formula, space group, method, remark, ΔHf [eV atom⁻¹]
Sr2HfSnO6, P4/mmm, DFT (PBE), doubtful: it includes the strain energy of another functional's geometry, -2.77
Ba2Co2Pd3Al4, Cmce, DFT (PBE), -, -0.48
AgHgIn6, P-6m2, DFT (PBEsol), -, 0.04
BaMg4, I4/mmm, PET-OMat-S (machine-learned potential), -, 0.00
Nb5Pt3Si8, Pm, rev-vdW-DF2, -, -0.42
Rb2TaNbO6, Pmm2, DFT (PBE), doubtful: it includes the strain energy of another functional's geometry, -2.53
TiTaCSi, R3m, DFT-LDA, doubtful: it includes the strain energy of another functional's geometry, -0.63
Eu2Mn5B4, Fmmm, PBE+U, -, -0.10